compound & symmetry & system & functional & remark & result \\
\hline
monoclinic ordered CdZnSi$_{0.5}$Ge$_{0.5}$S$_4$ & C2/m & - & DFT-PBE & - & average distance from Ge to its 6 nearest neighbors 2.472 Å; average distance from Si to its 6 nearest neighbors 2.375 Å \\
trigonal Pb6 S5 Se1 (10$\bar{1}$0) & P$\bar{3}$m1 & 7.4 Å film & LAK & - & ionization potential 5.33 eV \\
rhombohedral Ge1 Sb2 Te4 & R3m & freestanding sheet, 1 layer & DFT-HSE06 & doubtful & conduction band minimum below the vacuum level 4.75 eV \\
InGaAsSb & R3m & (11-20) surface, 6.4 Å film & DFT-PBE & - & conduction band minimum below the vacuum level 4.68 eV \\
monoclinic Al1 Ga1 In2 N6 Sc2 & Pm & - & DFT-PBEsol & - & hole effective mass (harmonic mean over directions) 0.647 mₑ \\
hexagonal Hf1 S8 W3 & P$\bar{6}$m2 & - & vdW-DF2 & - & density of states N(E) averaged over approximately E$_F$ ± 0.4 eV 0.102 states/eV per atom \\
Ga4AlSb5 & Imm2 & (100) surface, 4.4 Å film & MACE-MPA-0 (machine-learned potential) & - & surface energy γ 0.39 J m⁻² \\
Mg1 O1 & - & neutral $\mathrm{Vac_{Mg}}$ defect, 32-atom cell & DFT-r2SCAN & - & net spin magnetization integrated over the cell 2 Bohr magnetons; largest on-site spin moment 0.179 Bohr magnetons \\
tetragonal Al1 As3 In2 & I$\bar{4}$m2 & $\mathrm{P_{As}}$ defect (next to 2 Al and 2 In), 1 in 15 & DFT-r2SCAN & - & unit-cell parameter a 4.199 Å; c 17.87 Å; average of the 4 shortest interatomic distances from the doping site 2.492 Å; volume change per atom -0.707 % \\
Mo2 S3 Te3 W1 & - & freestanding sheet & DFT-PBE & - & enthalpy of formation -0.47 eV per atom \\
Pb2ZrTiO6 & P4mm & N substituting for O (next to 1 Zr), 1 in 18 & SevenNet-0 (machine-learned potential) & - & substitution energy E$_{sub}$ 4.49 eV \\
hexagonal ordered Ge$_{0.5}$Si$_{0.5}$C & P$\bar{6}$m2 & - & r2SCAN+rVV10 & - & unit-cell parameter a 3.150 Å; c 7.022 Å \\